DFT results

[HSE] SrGe₃ (space group I4/mmm), substitutional gallium on the germanium site (Ga_{Ge}) (site 2 of 2), 1 in 24: DOS within ~0.4 eV of EF = 0.332 states/eV per atom
[r²SCAN] Sr₃IrN₃ (space group P6₃/m), substitutional oxygen on the nitrogen site (O_{N}), 1 in 12 (remark: doubtful): average nearest-neighbor distance at the doped site = 2.005 angstrom
[SG4] ScZnGaAl (space group Pmmm), neutral aluminum antisite on the gallium site (Al_{Ga}), 32-atom cell: DOS within ~0.4 eV of EF = 0.320 states/eV per atom
[GGA-PBEsol] V₃Mo₃Al (space group P1̄), (100) slab, 10.2 Å film: workfunction = 4.34 eV
[HSE] Mn2FeB2 (space group P4/mbm), (101) surface, 7.7 Å film: theoretical band gap Eg = 0.00 eV
[PET-OMat-S (machine-learned potential)] Sr2Au (space group I4/mcm), neutral Au vacancy, 24-atom cell, Au-rich: E_f = 1.74 eV
[HSE] L12 PtNi₃ (space group Pm3̄m) (remark: doubtful: the cells may be in different spin or electronic states, so their differences needn't come from the stated change): DOS within ~0.4 eV of EF = 0.521 states/eV per atom, spin polarisation near the Fermi level = -54.32 %, maximum spin magnetic moment on a single atom = 0.940 μ_B
[MACE-MPA-0 (machine-learned potential)] Ti2Pt3Zn (space group C2/m) (remark: without LO-TO splitting): highest-frequency Γ mode without LO–TO splitting = 241 1/cm
[GGA-PBEsol] MgSnGe₂O₆ (space group C2/c), (001) slab, 10.7 Å film: theoretical band gap Eg = 2.45 eV
[HSE03] Th₅Pb₃ (space group P6₃/mcm), substitutional magnesium on the lead site (Mg_{Pb}), 1 in 12: DOS within ~0.4 eV of EF = 0.703 states/eV per atom
[GGA-PBEsol] Mg₂Y₃ (space group P4/mmm), neutral yttrium antisite on the magnesium site (Y_{Mg}) (site 1 of 2), 40-atom cell: DOS within ~0.4 eV of EF = 1.239 states/eV per atom
[AM05] Ga₃NPAs (space group Imm2), (010) slab, 3.7 Å film: E_vac − E_CBM = 4.05 eV
[optB86b-vdW] Li2PbGeSe4 (space group I-42m), (100) surface, 3.4 Å film: E_vac − E_CBM = 4.00 eV
[GGA-PBEsol] YZr₃C₂S₂ (space group P3m1), (112̄0) slab, 8.6 Å film: theoretical band gap Eg = 0.00 eV
[HSE] Zn₂CdHg₄STe₆ (space group Cm): density ρ = 6.858 g/cc, average nearest-neighbor distance = 2.675 angstrom, a-axis lattice constant = 14.92 angstrom, b lattice parameter = 4.478 angstrom, lattice constant c = 13.43 angstrom, ∠(a, c) of the conventional cell = 95.69 °
[r²SCAN] InCu₃Ga₄O₈ (space group Pmm2), neutral oxygen vacancy (V_{O}) (site 2 of 4), 32-atom cell (remark: doubtful): total spin moment per cell = 0.249 μ_B, maximum spin magnetic moment on a single atom = 0.014 μ_B
[GGA-PBEsol] LaBrI2, S substituting for Br in a sheet, 1 in 8: E_vac − E_CBM = 5.92 eV
[r²SCAN] Hf₂TiO₆ (space group P4₂/mnm) (remark: doubtful): average electron effective mass = 1.85 m_0
[HISS] SrYSe₂F (space group P4/nmm), (100) slab, 4.1 Å film: E_vac − E_CBM = 3.25 eV
[PET-MAD-S 1.6 (machine-learned potential)] Ta₄FeP (space group P4/mcc), substitutional tungsten on the tantalum site (W_{Ta}), 1 in 16: substitution energy E_sub = 0.54 eV
[r²SCAN] Li₃LuBr₆ (space group C2), neutral oxygen at an interstitial site (Oᵢ), 50-atom cell, from the pure elements: E_f = 0.26 eV
[GGA-PBEsol] TiAgCuAl (space group P4mm), (110) surface, 4.0 Å film: surface formation energy = 1.65 J m-2
[GGA-PBEsol] Ti₅NbCN₅ (space group P3m1), neutral carbon antisite on the nitrogen site (C_{N}) (site 5 of 5), 48-atom cell, from the pure elements: E_f = 1.75 eV
[GGA-PBEsol] Ca5Sn3H (space group Fmmm), neutral H vacancy, 36-atom cell, from the pure elements: E_f = 0.83 eV